r2SCAN with HSE06 band edges run on La₂Zn₂O₅ (No. 62), O-site vacancy, 8d site (0.21, 0.52, 0.29) (remark: further charges may be stable) finished: ZPL for capture of a valence-band hole (initial charge state 0) = 2.08 eV, reorganisation energy λ for hole capture by a centre of charge 0 = 1.57 eV, avg. phonon energy (h⁺ capture at q = 0) = 22 meV, S (Huang–Rhys, lower bound) for h⁺ capture at q = 0 = 70.9, classical energy barrier for hole capture by multiphonon emission at charge 0 = 0.04 eV